DFT results

formula & system & functional & remark & C_Q (e²qQ/h) of ¹¹⁵In [MHz] & η (EFG) \\
\hline
amorphous InGaZnO$_4$ cooled from the melt at 270 K/ps & In atom (bonded to 4 O and 1 H; to 6 O without the defect; 2.36 Å from the defect) at an O vacancy holding one H (charge +1; as H on metal; the missing O was bonded to 2 In, 1 Ga and 1 Zn; nearest metals Ga at 1.8 Å, Zn at 2.2 Å, In at 2.6 Å, In at 2.8 Å and Ga at 3.3 Å) & DFT (r2SCAN) & such values missed their lab check, which had only other elements; a learned potential made the glass & -249 & 0.37 \\